First-principles data

1. Al2BAs3 [P3m1], (11-20) surface, 5.8 Å film: PET-OMat-S (machine-learned potential) surface energy 0.50 J/m2
2. C₂Ca-I(110) slab, 8.1 Å thick film: LAK (remark: doubtful: it includes the strain energy of another functional's geometry) surface energy 0.47 J/m2
3. NiFe [Pmma], (001) surface, 4.3 Å film: MACE-MPA-0 (machine-learned potential) surface energy 1.98 J/m2
4. hexagonal strontium aluminum germanide (SrAlGe) [P-6m2], (11-20) slab, 4.3 Å thick film: DFT-LDA (remark: doubtful: it includes the strain energy of another functional's geometry) surface energy 0.97 J/m2
5. PdNiSi2 [Pmm2], (110) surface, 6.8 Å film: SevenNet-l3i5 (machine-learned potential) surface energy 0.83 J/m2
6. orthorhombic iridium cobalt nickel silicide (IrCoNiSi₆) [Imm2], (100) slab, 7.6 Å thick film: DFT (PBEsol) surface energy 1.72 J/m2
7. hexagonal strontium platinum arsenide (SrPtAs) [P6₃/mmc], (11-20) slab, 4.3 Å thick film: DFT (PBE) surface energy 0.71 J/m2
8. cubic silver selenide (AgSe) [F-43m], (110) slab, 10.5 Å thick film: DFT (PBE) surface energy 0.24 J/m2
9. tetragonal Fe-Co-Pd compound FeCoPd(110) slab [I4mm], 9.7 Å thick film: EAM (force field) surface energy 1.80 J/m2
10. tetragonal tantalum telluride (TaTe₄) [P4/mcc], (110) slab, 18.4 Å thick film: DFT (PBEsol) surface energy 0.30 J/m2
11. trigonal calcium zirconium oxide (CaZrO₃) [P3m1], (11-20) slab, 3.5 Å thick film: MACE-MPA-0 (machine-learned potential) surface energy 0.80 J/m2
12. monoclinic ordered Mg₀.₆Zn₀.₄O(100) slab [C2/m], 17.5 Å thick film: DFT (PBE) surface energy 2.30 J/m2
13. HfZrMo2C4 [C2/m], (010) surface, 4.7 Å film: PET-MAD-S 1.6 (machine-learned potential) surface energy 3.18 J/m2
14. orthorhombic Li-Ga compound Li₂Ga(010) slab [Cmcm], 14.0 Å thick film: DFT (PBEsol) surface energy 1.31 J/m2
15. orthorhombic Mg-Pb compound MgPb(100) slab [Pmma], 13.3 Å thick film: r2SCAN+rVV10 (remark: doubtful: it includes the strain energy of another functional's geometry) surface energy 0.50 J/m2
16. tetragonal strontium hafnium zirconium oxide (Sr₂HfZrO₆) [I4/m], (100) slab, 11.5 Å thick film: r2SCAN meta-GGA (remark: doubtful: it includes the strain energy of another functional's geometry) surface energy 1.33 J/m2
17. NaFeF3 [Cmcm], (110) surface, 9.0 Å film: DFT (PBE) surface energy 0.41 J/m2
18. hexagonal vanadium tungsten nitride (VWN₂) [P-6m2], (11-20) slab, 8.5 Å thick film: DFT (PBE) surface energy 2.47 J/m2
19. MgAl5 [C2/m], (010) surface, 7.3 Å film: SevenNet-0 (machine-learned potential) surface energy 0.68 J/m2
20. orthorhombic Fe-Ni compound Fe₂Ni(010) slab [Immm], 8.4 Å thick film: PET-OMat-S (machine-learned potential) surface energy 2.39 J/m2
21. orthorhombic GeO₈SiSn₂(100) slab [Cmm2], 9.6 Å thick film: DFT (PBE) (remark: doubtful: it includes the strain energy of another functional's geometry) surface energy 0.96 J/m2
22. c-AsB(110) slab, 20.4 Å thick film: DFT (PBE) surface energy 1.47 J/m2
23. orthorhombic Ta-W-Mo compound TaWMo₂(010) slab [Cmm2], 11.4 Å thick film: DFT-LDA (remark: doubtful: it includes the strain energy of another functional's geometry) surface energy 3.40 J/m2
24. orthorhombic ordered Cd₀.₅Hg₀.₅S(100) slab [Pca2₁], 7.2 Å thick film: r2SCAN+D3(BJ) (remark: doubtful: it includes the strain energy of another functional's geometry) surface energy 0.39 J/m2
25. rhombohedral Ni-Al compound NiAl₆(11-20) slab [R-3m], 7.0 Å thick film: MACE-MPA-0 (machine-learned potential) surface energy 1.07 J/m2
26. Hg5Se4Te [I-4m2], (100) surface, 4.4 Å film: DFT (PBEsol) surface energy 0.16 J/m2
27. alpha-quartz GeO2 [P3221], (0001) surface, 9.5 Å film: DFT (PBEsol) surface energy 0.63 J/m2
28. rhombohedral ordered Cd₀.₅Zn₀.₅S(11-20) slab [R3m], 8.0 Å thick film: PBE+D3(BJ) surface energy 0.59 J/m2
29. cubic sodium iodide (NaI) [Fm-3m], (110) slab, 6.8 Å thick film: r2SCAN meta-GGA surface energy 0.26 J/m2
30. NiAl2 [C2/m], (100) surface, 18.9 Å film: EAM (force field) surface energy 1.61 J/m2
31. tetragonal tin silicide (SnSi₂) [I4/mmm], (110) slab, 4.7 Å thick film: vdW-DF-cx surface energy 0.68 J/m2
32. NbMo [P2/m], (100) surface, 3.7 Å film: r2SCAN meta-GGA (remark: doubtful: it includes the strain energy of another functional's geometry) surface energy 2.88 J/m2